Simulation summary

Mn2AgAl3 intermetallic (space group #123) by r²SCAN → d(log moment)/d(log volume) 1.08, bulk modulus −V(∂P/∂V) 101 GPa
iron boride (Fe3B4) (space group #71) by r²SCAN → d(log moment)/d(log volume) 1.40, bulk modulus −V(∂P/∂V) 262 GPa
HfTaFeCo (space group F-43m) by r²SCAN → d(log moment)/d(log volume) 2.19, bulk modulus −V(∂P/∂V) 181 GPa
ScTiN (space group Pnma) by r²SCAN → d(log moment)/d(log volume) 0.03, bulk modulus −V(∂P/∂V) 128 GPa
Mn2Rh3Zn (space group Cmmm) by r²SCAN → d(log moment)/d(log volume) 0.55, bulk modulus −V(∂P/∂V) 182 GPa
CrNi intermetallic (space group #123) by r²SCAN → d(log moment)/d(log volume) 1.56, bulk modulus −V(∂P/∂V) 157 GPa
Pd3Pt2Ag (space group P4/mmm) by r²SCAN → d(log moment)/d(log volume) 3.91, bulk modulus −V(∂P/∂V) 188 GPa
VAuAl (space group P4/nmm) by r²SCAN → d(log moment)/d(log volume) 7.57, bulk modulus −V(∂P/∂V) 118 GPa
nickel aluminum oxide (Ni2AlO4) (space group #74) by r2SCAN+U → d(log moment)/d(log volume) 0.88, bulk modulus −V(∂P/∂V) 165 GPa
La3Al3Si (space group Imm2) by r²SCAN → d(log moment)/d(log volume) 1.21, bulk modulus −V(∂P/∂V) 55.6 GPa
Ba(BF4)3 (space group #176) by r²SCAN → d(log moment)/d(log volume) 0.05, bulk modulus −V(∂P/∂V) 6.5 GPa
Pt2O2F3 (space group #15) by r²SCAN → d(log moment)/d(log volume) 0.38, bulk modulus −V(∂P/∂V) 118 GPa
lutetium cobalt silicide (Lu2Co3Si5) (space group #15) by r²SCAN → d(log moment)/d(log volume) 4.70, bulk modulus −V(∂P/∂V) 155 GPa
calcium scandium hafnium oxide (Ca2ScHfO6) (space group #14) by r²SCAN → d(log moment)/d(log volume) 0.23, bulk modulus −V(∂P/∂V) 149 GPa
Ti2RhPtAl2 (space group P-6m2) by r²SCAN → d(log moment)/d(log volume) 6.07, bulk modulus −V(∂P/∂V) 154 GPa
calcium iron cobalt silicide (CaFeCoSi2) (space group #119) by r²SCAN → d(log moment)/d(log volume) 3.75, bulk modulus −V(∂P/∂V) 102 GPa